Crystal, Space group, Theory, Remark, Calculated band gap [eV]
Cs2RbUF8, "I-4m2, tetragonal", HSE06, -, 3.39
Sm6NiBr10, "P-1, triclinic", HSE06, 4f levels left out, 0.62
CdZnGe2P4, "I-4, tetragonal", HSE06, -, 1.85
LaRhAuGe2, "P4/nmm, tetragonal", r2SCAN, -, 0.00
Ba3Fe3O8, "Amm2, orthorhombic", HSE06, -, 0.17
K3Ni2O4, "P21/m, monoclinic", HSE06, -, 2.21
Ra3Ti2S7, "I4/mmm, tetragonal", HSE06, -, 0.64
CrSbF4, Pmn21, HSE06, -, 1.72
Li2CdRuF8, "Cmmm, orthorhombic", HSE06, -, 2.92
Rb2KInBr4, "P2/m, monoclinic", HSE06, -, 3.83
Rb2KPu2O7, I4/mmm, HSE06, -, 0.00
Cd2SnSiAs4, "I-42m, tetragonal", HSE06, -, 0.15